r²SCAN gives a (001)-oriented Ru4Ir4Ni surface in I4/mmm (3.8 Å film) a density of states within about 0.2 eV of the Fermi level of 1.777 states/eV per atom.

GGA-PBEsol predicts that a (100)-oriented Zr2Sb surface in I4/mmm (4.1 Å film) has a density of states within about 0.2 eV of the Fermi level of 1.262 states/eV per atom.